When amorphous (GeO2)0.75(Ta2O5)0.19(TiO2)0.06 is calculated with r2SCAN meta-GGA (remark: a learned potential made the glass), the εs is 9.273.
When amorphous W68Zr32 (at.%) is calculated with r2SCAN meta-GGA (remark: a learned potential made the glass), the cv (harmonic, 100 K) is 0.117 kJ/(kg K), the cv (harmonic, 150 K) is 0.139 kJ/(kg K), the cv (harmonic, 200 K) is 0.148 kJ/(kg K), the cv (harmonic, 250 K) is 0.153 kJ/(kg K), the cv (harmonic, 300 K) is 0.155 kJ/(kg K) and the cv (harmonic, 400 K) is 0.158 kJ/(kg K).
When amorphous As15Se85 (at.%) is calculated with r2SCAN with HSE06's shift (remark: a learned potential made the glass), the refractive index at 1550 nm is 2.725.
We ran r2SCAN meta-GGA on amorphous Zr45Si29Ti20Mo6 (remark: a learned potential made the glass) and found that its Kubo-Greenwood resistivity at 300 K is 201 micro-ohm cm.
When amorphous (Ta2O5)0.351(GeO2)0.649 is calculated with r2SCAN+rVV10 (remark: a learned potential made the glass; this method failed its lab check; its conductivities tend to be low), the thermal conductivity (Allen-Feldman, 600 K) is 0.688 W/m·K.
When amorphous Sn33.33O66.67 (at.%) is calculated with r2SCAN+rVV10 (remark: a learned potential made the glass), the mean Born effective charge of oxygen is -2.05 e and the mean Born effective charge of tin is 4.11 e.
We ran HSE06 hybrid DFT on Bi_Nb in amorphous Nb28.57O71.43 (at.%) (remark: this method failed its lab check; a learned potential made the glass; the carrier often lies away from the defect) and found that its SD of the (-2/-3) level above EV over sites is 0.09 eV.
We ran r2SCAN+rVV10 on amorphous Ga5Ge18Te77 (at.%) (remark: a learned potential made the glass; its conductivities tend to be high) and found that its glass-limit thermal conductivity at 300 K from Cahill's formula is 0.24 W/m·K, its Cahill–Pohl κ_min in the high-temperature limit is 0.24 W/m·K, its longitudinal acoustic velocity is 2.23 km/s and its shear sound velocity is 1.21 km/s.